First-principles data

formula; space group; case; method; remark; result
ordered SrMgSi0.5Ge0.5; Pmc2_1; -; r2SCAN meta-GGA; -; formation energy per atom -0.5 eV per atom
LiS (lithium sulfide); P6_3/mmc; -; DFT-LDA; -; calculated Eg^dir 1.045 eV
intermetallic CrZn3; I4/mmm; moments aligned ferromagnetically; DFT (PBEsol); -; "DOS within ~0.4 eV of EF 0.521 states/eV per atom; spin polarization near the Fermi level -5.90 %; max. atomic spin moment ms 2.637 Bohr magnetons"
SrLaGaO4 (strontium lanthanum gallium oxide); I4mm; keeping the SrLaAlO4 lattice; WC; -; me* 0.64 m0
InGa4N2As3; R3m; under uniaxial strain of -2.4% in the [11-20] direction; DFT (PBEsol); -; average strain perpendicular to the loading direction 0.820 %
ordered Hg0.375Zn0.625S0.625Se0.375; P3m1; -; MACE-MPA-0 (machine-learned potential); without LO-TO splitting; maximum zone-center phonon frequency (no LO-TO splitting) 302 cm^-1
ordered Ti0.25Zr0.75SSe; P3m1; under uniaxial strain of -1% in the [1-100] direction; rev-vdW-DF2; -; volume per atom 23 Å3/atom
PbMoF6 (lead molybdenum fluoride); R-3m; -; MS-B86bl; -; "DOS within ~0.2 eV of EF 0.764 states/eV per atom; spin polarization near the Fermi level 100 %; max. atomic spin moment ms 1.736 Bohr magnetons"